DFT results

LiNO3 (R-3c) by HSE06 => computed direct band gap 5.58 eV
tetragonal BaKMn4P4 (P4/mmm) by r2SCAN => magnetization M 0.00 μB/atom
FeSbO3 (R3m) by r2SCAN+U => formation energy from the elements -1.52 eV atom⁻¹
trigonal calcium borohydride (Ca(BH4)2) (P3121) by r2SCAN => electronic part of the relative permittivity at the r²SCAN level 2.17
cubic Ag3HfLiSe4 (P-43m) by HSE06 => computed direct band gap 2.54 eV
beta-TeO2 (Pbca) by r2SCAN+D4 => density ρ 5.73 g/cc, energy above the convex hull of competing phases -59 meV atom⁻¹; vs experiment: density 5.7514 g/cm³ (tellurite, orthorhombic, X-ray)
monoclinic B2Ni4Zn3 (C2/m) by r2SCAN => formation energy from the elements -0.22 eV atom⁻¹
cubic CaCd2 (Fd-3m) by PBE => formation energy from the elements -0.33 eV atom⁻¹
hexagonal BMnV (P-62m) by r2SCAN => volume 9.4 Å³/atom
orthorhombic Fe2PSc2Si (Pmc21) by r2SCAN => current spin polarization P (maximized over direction) 0.0 %, maximal altermagnetic spin-splitting energy 0.00 eV, average AM spin splitting 0.000 eV, energy gain of the most stable altermagnetic configuration over the lowest non-altermagnetic one -22.7 meV per magnetic atom
SrCaBrClF2 (P4mm) by r2SCAN+rVV10 => magnetization M 0.00 μB/atom
monoclinic CoF4Mn (P2/m) by r2SCAN+U => formation energy from the elements -2.63 eV atom⁻¹
orthorhombic O4SiVZn (Imma) by r2SCAN+U => largest atom-resolved magnetic moment 2.16 Bohr magnetons, net magnetization 0.00 T, FM stabilisation energy against the most favourable competing order -215.5 meV per magnetic atom
ScReC2 (P63/mmc) by r2SCAN => formation energy from the elements -0.45 eV atom⁻¹
rhombohedral Li8SiSn (R3m) by the RPA on formation and cohesion (on r2SCAN's orbitals) => cohesive energy in the random-phase approximation 2.20 eV atom⁻¹
monoclinic Ba2InPt2 (C2/c) by r2SCAN => formation energy from the elements -0.85 eV atom⁻¹
tetragonal lithium telluride (Li2Te) (P4/nmm) by HSEsol => computed electronic band gap 2.63 eV
orthorhombic barium borate (BaB2O4) (Pbcn) by r2SCAN+rVV10 => incompressibility 68 GPa; vs experiment: BaB2O4 (phase not stated): bulk modulus 60.6 GPa
orthorhombic Ir4ScZn3 (Cmmm) by r2SCAN => magnetization M 0.00 μB/atom
cubic CoGeReTa (F-43m) by r2SCAN => largest atom-resolved magnetic moment 1.36 Bohr magnetons, net magnetization 0.00 T, unsigned degree of spin polarisation at EF 0.0 %, FM stabilisation energy against the most favourable competing order -2 meV per magnetic atom
cubic BrITl2 (Fm-3m) by r2SCAN+rVV10 => formation energy from the elements -0.82 eV atom⁻¹
Rb2HfS3 (P63/mcm) by r2SCAN+rVV10 => magnetization M 0.00 μB/atom
rhombohedral N4Sr2Zn2Zr (R-3m) by r2SCAN => density ρ 6.02 g/cc, energy above the convex hull of competing phases 14 meV atom⁻¹, cohesive energy (E_coh) 4.41 eV atom⁻¹
triclinic Br2GeI4Pt (P1) by rev-vdW-DF2 => volume 33.2 Å³/atom